Calculated properties

r²SCAN run on Sb2ZnZr6 (space group P-62m) finished: stiffness matrix element C11 = 210 GPa, stiffness matrix element C12 = 80.2 GPa, stiffness matrix element C13 = 78.0 GPa, stiffness matrix element C33 = 162 GPa, stiffness matrix element C44 = 75.9 GPa
r2SCAN+U run on Ca2Mn2Si4O11(OH)4·2H2O (space group C2) finished: stiffness matrix element C46 = 0.0 GPa
r²SCAN run on GeO6PdTe (space group P-31c) finished: stiffness matrix element C11 = 330 GPa, stiffness matrix element C12 = 152 GPa, stiffness matrix element C13 = 83.8 GPa, stiffness matrix element C33 = 170 GPa, stiffness matrix element C44 = 61.8 GPa, stiffness matrix element C15 = 12.5 GPa
r²SCAN run on K2Li14O14Pb3 (space group Immm) finished: stiffness matrix element C44 = 39.5 GPa, stiffness matrix element C55 = 54.3 GPa, stiffness matrix element C66 = 30.8 GPa
r²SCAN run on K2(OH)Br (space group P21/m) finished: stiffness matrix element C44 = 17.3 GPa, stiffness matrix element C55 = 7.8 GPa, stiffness matrix element C66 = 6.4 GPa, stiffness matrix element C15 = 2.6 GPa, stiffness matrix element C25 = -2.3 GPa, stiffness matrix element C35 = -3.9 GPa
r2SCAN+U run on Rb2Fe(SO4)2·6H2O Tutton salt finished: stiffness matrix element C11 = 37.7 GPa, stiffness matrix element C12 = 21.8 GPa, stiffness matrix element C13 = 21.6 GPa, stiffness matrix element C22 = 44.8 GPa, stiffness matrix element C23 = 16.1 GPa, stiffness matrix element C33 = 38.6 GPa
r²SCAN run on GeLa6Zn5 (space group Cmmm) finished: stiffness matrix element C11 = 90.2 GPa, stiffness matrix element C12 = 26.2 GPa, stiffness matrix element C13 = 41.8 GPa, stiffness matrix element C22 = 85.9 GPa, stiffness matrix element C23 = 38.7 GPa, stiffness matrix element C33 = 74.6 GPa
r2SCAN+rVV10 run on HgSe4Zn3 (space group Pmn2_1) finished: stiffness matrix element C11 = 96.3 GPa, stiffness matrix element C12 = 50.8 GPa, stiffness matrix element C13 = 40.2 GPa, stiffness matrix element C22 = 96.3 GPa, stiffness matrix element C23 = 40.0 GPa, stiffness matrix element C33 = 118 GPa